transition-state theory on ωB97M-V//r²SCAN+rVV10 gives the reaction Mo(CO)6 → Mo(CO)5* + CO at a full inhibitor layer of (dimethylamino)trimethylsilane (bound by SiMe3(NMe2) + H* → SiC3H9* + C2H7N; 2.8 per nm²) on OH-terminated amorphous SiO₂ (4.1 OH nm⁻²) (A = 1.45 nm², P = 10 Pa) (remark: not checked against measurements; one patch of a glass that a learned potential made; the slab has a lower form; with estimated vibrations) a log10 of the site-normalized net reaction rate in s⁻¹ at 150 °C, with competing channels neglected of -17.1, a log10 of the site-normalized net reaction rate in s⁻¹ at 250 °C, with competing channels neglected of -13.9 and a log10 of the site-normalized net reaction rate in s⁻¹ at 350 °C, with competing channels neglected of -11.7. transition-state theory on optB88-vdW//r²SCAN+rVV10 predicts that the reaction [C2H5O]* + RuCp2 → C5H5* + [C2H5O]Ru(C5H5) (RuCp2 = bis(cyclopentadienyl)ruthenium) at a full inhibitor layer of ethanol (bound by EtOH → C2H5O* + ½ H2; 5.7 per nm²), less one molecule per cell, on clean Ru(0001) (A = 1.57 nm², P = 10 Pa) (remark: not checked against measurements; a lower path may exist; an inhibitor lifts off the surface, over an unknown barrier; from a constrained structure, not a true saddle; the separated products may be too high; with estimated vibrations) has a log10 of the site-normalized net reaction rate in s⁻¹ at 150 °C, with competing channels neglected of -15.2, a log10 of the site-normalized net reaction rate in s⁻¹ at 250 °C, with competing channels neglected of -12.4 and a log10 of the site-normalized net reaction rate in s⁻¹ at 350 °C, with competing channels neglected of -10.4. transition-state theory on optB88-vdW//r²SCAN+rVV10 predicts that the reaction N-H* + MoO2Cl2 → N-MoO2Cl* + HCl at a full inhibitor layer of HCOOH (bound by HCOOH + NH2* → CHO2* + NH3; 4.3 per nm²) on a-Si₃N₄ surface bearing 4.3 NH₂ groups and 4.3 NH groups per nm² (A = 1.16 nm², P = 10 Pa) (remark: not checked against measurements; an unconfirmed saddle; its edge-sharing tetrahedra may be unusually reactive; one patch of a glass that a learned potential made; the separated products may be too high; the slab has a lower form; with estimated vibrations) has a log10 of the site-normalized net reaction rate in s⁻¹ at 250 °C, with competing channels neglected of -3.0, a log10 of the site-normalized net reaction rate in s⁻¹ at 400 °C, with competing channels neglected of -2.4 and a log10 of the site-normalized net reaction rate in s⁻¹ at 550 °C, with competing channels neglected of -2.0.